Simulation summary

PBEsol predicts that a (110)-oriented surface of tetragonal Al₅CuRu₄ in P4/mmm, no. 123 (film 8.5 angstroms in thickness) has a N(E) within ~0.2 eV of EF of 0.705 states/eV per atom.

vdW-DF predicts that tetragonal NiTiSi₂ in P4/nmm, no. 129 has a N(E) within ~0.2 eV of EF of 0.727 states/eV per atom.

PBEsol gives the (001) surface of YCu4 in I4/mmm (4.4 Å film) a N(E) within ~0.2 eV of EF of 0.576 states/eV per atom.

AM05 gives the (11-20) surface of LaRuCo2 in R3m (8.3 Å film) a N(E) within ~0.2 eV of EF of 1.550 states/eV per atom, a spin polarization around the Fermi energy of -38.10 % and a largest local spin magnetic moment μ_spin of 1.531 μB.

LDA predicts that a (101̄1)-oriented surface of hexagonal Cr₆ZrGe₆ in P6/mmm, no. 191 (film 3.8 angstroms in thickness) has a N(E) within ~0.2 eV of EF of 0.526 states/eV per atom.

MS-B86bl predicts that a (112̄0)-oriented surface of hexagonal Ag₂LaMg in P6₃/mmc, no. 194 (film 9.6 angstroms in thickness) has a N(E) within ~0.2 eV of EF of 0.765 states/eV per atom.

r2SCAN+SOC gives a (001)-oriented surface of tetragonal Rh₂Ru in I4/mmm, no. 139 (film 22.7 angstroms in thickness) a N(E) within ~0.2 eV of EF of 1.027 states/eV per atom.

PBEsol gives a (101) film of Y5RuAg4 (about 10 Å thick (on the ordered crystal's own axes), with Cu for the outermost Ag) a N(E) within ~0.2 eV of EF of 0.911 states/eV per atom.